PET-OMAD-S (machine-learned potential) gives Au1 Pd1 Ti1 in I4mm (-0.5% biaxial strain in the (110) plane) an E_strained − E_unstrained of 0.905 meV/atom and a mean in-plane stress σ_∥ (positive = tensile) of -1.864 GPa.